* gas-phase reaction Hf(CH3O)3Cp + SiH3OH → Hf(OSiH3)(CH3O)2Cp + CH3OH, second reactant: a molecular model of a lone silanol, in its smallest model; surface modeled: silica: ωB97M-V//ωB97X-D3(BJ) (remark: not checked against measurements) Gibbs energy of reaction at 200 °C and 1 bar -23.9 kJ/mol, Gibbs energy of reaction at 300 °C and 1 bar -23.5 kJ/mol, Gibbs energy of reaction at 400 °C and 1 bar -23.0 kJ/mol
* formation of Ta(SiF3)F4 from TaF5 and SiF2 via gas-phase insertion: ωB97M-V//ωB97X-D3(BJ) (remark: this method missed its lab check on transition metals' reaction enthalpies) Gibbs energy of reaction at 200 °C and 1 bar -7.8 kJ/mol, Gibbs energy of reaction at 300 °C and 1 bar 8.7 kJ/mol, Gibbs energy of reaction at 400 °C and 1 bar 25.0 kJ/mol